Computed values

Calculations on trigonal AlGa₅N₆ (space group P31m, trigonal) (-2% uniaxial deformation along [112̄0]) with DFT-PBE yield a m_e* of 0.19 m_e.
With DFT-PBEsol, we obtain for orthorhombic HgIPZn (space group Pmm2, orthorhombic) (-2% (001) biaxial strain) a m_e* of 0.14 m_e.
With r2SCAN+rVV10, we obtain for cubic Ge₂O₆SnZr (space group Fm3̄m, cubic) a m_e* of 0.31 m_e.
Calculations on Hf3SiO8 (space group C2/m) with DFT-r2SCAN yield a m_e* of 0.72 m_e.
Calculations on lithium niobite (LiNbO₂) (-1.2% uniaxial deformation along [0001]) with GLLB-SC yield a m_e* of 1.56 m_e.
With DFT (LDA), we obtain for hexagonal C₂SiSn (space group P6₃mc, hexagonal) a m_e* of 0.32 m_e.
With DFT-PBE, we obtain for trigonal Bi₃GeSbSe₇ (space group P3m1, trigonal) (remark: doubtful: the gap is so narrow that the bands may be inverted) a m_e* of 0.13 m_e.
In the lab, SiO2 (amorphous) shows an electron mass of 0.5 m_e (film, tunnelling effective mass, thermally grown thin oxide, Fowler-Nordheim tunnelling). With DFT-r2SCAN, we obtain for tetragonal SiO₂ (silica) (space group I4/mmm, tetragonal) a m_e* of 0.61 m_e.
With r2SCAN+D3(BJ), we obtain for demicheleite-(Br) (BiSBr) (space group Pnma) (+2.25% uniaxial strain along [010]) a m_e* of 0.42 m_e.
Calculations on orthorhombic O₁₃Pb₄Sb₂Zr₂ (space group Imm2, orthorhombic) (under an applied pressure of 3 GPa) with DFT-r2SCAN yield a m_e* of 0.36 m_e.
With r2SCAN+D3(BJ)-ATM, we obtain for monoclinic GeO₇Sc₂Si (space group Cm, monoclinic) a m_e* of 2.17 m_e.
With rSCAN, we obtain for tetragonal K₂NbO₆Ta (space group P4/mmm, tetragonal) (remark: doubtful) a m_e* of 0.43 m_e.
With DFT-r2SCAN, we obtain for orthorhombic AgSTeY (space group Pmm2, orthorhombic) (+1% (001) biaxial strain) a m_e* of 0.41 m_e.
With WC, we obtain for trigonal AlCu₂O₄Sc (space group P3̄m1, trigonal) a m_e* of 0.58 m_e.
Calculations on rhombohedral Ge₄NiPt₃Zr₄ (space group R3m, rhombohedral) with optB88-vdW yield a m_e* of 1.29 m_e.
Calculations on CsPbCl2Br (space group P4/mmm) (-3% uniaxial strain along [100]) with DFT-PBE yield a m_e* of 0.22 m_e.
Calculations on rhombohedral BiCl₁₂Cs₄Ta (space group R3̄m, rhombohedral) (-0.5% (0001) biaxial strain) with r2SCAN+D3(BJ)-ATM (remark: doubtful: the result may have an error that comes from the set-up or the analysis) yield a m_e* of 3.80 m_e.
Calculations on MnAl2Te4 (space group Fmm2) (-1.6% biaxial strain in the (001) plane) with DFT-PBEsol yield a m_e* of 0.69 m_e.
With DFT-PBE, we obtain for orthorhombic GeO₈Sn₃ (space group Pmmm, orthorhombic) a m_e* of 0.16 m_e.
With DFT-PBEsol, we obtain for tetragonal O₆PbSnTi₂ (space group P4mm, tetragonal) (-0.75% (110) biaxial strain) (remark: doubtful) a m_e* of 0.89 m_e.
With DFT-PBEsol, we obtain for Ba2Zr2N3F3 (space group P-4m2) a m_e* of 0.50 m_e.
With DFT-PBEsol, we obtain for Y2O3 (space group R-3c) a m_e* of 0.48 m_e.
With r2SCAN+rVV10, we obtain for orthorhombic F₄PbZn (space group Cmc2₁, orthorhombic) a m_e* of 0.84 m_e.
With DFT-PBE, we obtain for thortveitite-type scandium disilicate (+1% (001) biaxial strain) a m_e* of 2.10 m_e.